Computed values

[revPBE] cubic Cl6K2Ta (space group Fm-3m): calculated band-gap energy = 0.00 eV
[hybrid DFT (HSE06)] rhombohedral ordered Mg0.5Zn0.5GeO3 (space group R3): calculated Eg (direct) = 5.011 eV